Simulation summary

- reaction 5 Ti(CH3)2Cp2(g) + 13 SiH3N(CH3)2(g) → Ti5Si3(s) + 10 cyclo[CH(SiH3)CHCHCHCH](g) + 13 CH3NCH2(g) + 5 C2H4(g) + 16 H2(g): optB88-vdW//rev-vdW-DF2 (remark: this method missed its lab check, putting depositions too far uphill) reaction energy from total electronic energies 27.67 eV, ΔG at 200 °C with each gas at 1 bar 6.79 eV, ΔG at 300 °C with each gas at 1 bar 3.19 eV, ΔG at 400 °C with each gas at 1 bar -0.43 eV
- the reaction ScCp2Cl(g) + 5/2 SiH2Cl2(g) → ScSi(s) + 3/2 SiCl4(g) + 2 CpH(g) + 3/2 H2(g): optB88-vdW//rev-vdW-DF2 (remark: this method missed its lab check, putting depositions too far uphill) reaction energy from total electronic energies 1.87 eV, ΔG at 200 °C with each gas at 1 bar 1.20 eV, ΔG at 300 °C with each gas at 1 bar 1.06 eV, ΔG at 400 °C with each gas at 1 bar 0.92 eV
- reaction Ni(iPr-dad)2(g) + 25 O3(g) → Ni(s) + 12 CO2(g) + 4 HCN(g) + 13 H2(g) + 25 O2(g) + H2O(g), iPr-dad: 1,4-diisopropyl-1,4-diazabutadiene: RPBE//rev-vdW-DF2 (remark: this method missed its lab check, putting depositions too far uphill) reaction energy from total electronic energies -78.49 eV, ΔG at 200 °C with each gas at 1 bar -100.23 eV, ΔG at 300 °C with each gas at 1 bar -104.25 eV, ΔG at 400 °C with each gas at 1 bar -108.25 eV